crystal  case  method  remark  segregation energy from substitutional solution in bulk molybdenum (negative when the solute is bound) [eV]
Au-decorated bcc Mo Σ3(110) twist GB  one solute per 0.84 nm² of GB, occupying the most loosely packed Mo site  r²SCAN  this method missed its lab check  -0.34
Be segregated to the coincidence interface between Mo(001) and TiN(001)  most stable interstitial site, 0.79 nm² per solute atom, 8:9 coincidence of surface unit cells, 45° in-plane rotation, strain in TiN of -0.7% and -0.7%  r²SCAN  not checked against measurements; an idealized interface, with no sites tried inside the TiN  -0.59